RbAg3Mg4Sb4 [I4mm] | r²SCAN (remark: doubtful: the cell and its end members may not have kept one structure) | RbMgSb–AgMgSb mixing energy (P4/nmm endmembers as reference) 73.78 meV per atom